{"compound": "aniline/Co(0001) (clean surface)", "system": "molecular adsorbate, areal density 1.19 nm⁻²", "method": "r2SCAN+rVV10", "shortest bond from adsorbate C to surface Co [Å]": 2.01, "shortest bond from adsorbate N to surface Co [Å]": 2.14, "largest change in C-C bond length on adsorption [Å]": 0.056, "largest change in C-N bond length on adsorption [Å]": 0.020}
{"compound": "CpH adsorbed on Al/Co-terminated CoAl(110)", "method": "rev-vdW-DF2", "shortest bond from adsorbate C to surface Co [Å]": 2.07, "shortest bond from adsorbate C to surface Al [Å]": 2.46, "longest C-C bond length within the adsorbate [Å]": 1.53}